Calculated properties

Q: What does r2SCAN+U give for tetragonal U4BaO10 (space group I4/mmm)?
A: The unscreened intraband plasma energy is 0.96 eV, the lowest plasmon excitation energy is 14.77 eV, the solar energy absorption of an opaque layer is 84 %, the T_lum (film thickness 10 nm) is 87 % and the interband ε2 averaged over 800–2500 nm is 2.0.

Q: What does r²SCAN give for hexagonal SnGaSc4C2 (space group P-6m2)?
A: The average volume per atom is 17.7 Å³/atom.

Task: estimate the r2SCAN+rVV10 result for tetragonal RbCs4I5 (space group I4/mmm).
Answer: average QTAIM charge of Cs 0.81 e, average QTAIM charge of Rb 0.84 e and average QTAIM charge of I -0.82 e

Q: What does r2SCAN+U give for orthorhombic Pu2Tl2Cl7 (space group Cmmm)?
A: The net spin moment is 1.00 Bohr magnetons per atom.

Q: What does r²SCAN give for orthorhombic Ru2TaP (space group Cmcm)?
A: The density of states at the Fermi energy is 0.36 per eV per atom.

Task: estimate the r²SCAN result for tetragonal Pt3NiY2Si4 (space group P-4m2).
Answer: electric field gradient (EFG) Vzz at yttrium nuclei 3.31 ×10²¹ V/m², asymmetry parameter η of the Y EFG tensor 0.16, electric field gradient (EFG) Vzz at nickel nuclei 0.11 ×10²¹ V/m², asymmetry parameter η of the Ni EFG tensor 0.00, Ni quadrupolar coupling magnitude 0.427 MHz and highest Ni NQR frequency 0.213 MHz

Q: What does r2SCAN+rVV10 give for C12H16Br2MnN8 (space group C2/c)?
A: The nearest-neighbour bond length d(N–H) is 1.01 angstrom, the nearest-neighbour bond length d(C–H) is 1.08 angstrom, the nearest-neighbour bond length d(C–N) is 1.33 angstrom, the nearest-neighbour bond length d(Mn–N) is 2.22 angstrom and the nearest-neighbour bond length d(H–Br) is 2.51 angstrom.

Task: estimate the r²SCAN result for ScMnAl (space group Amm2).
Answer: average volume per atom 17.4 Å³/atom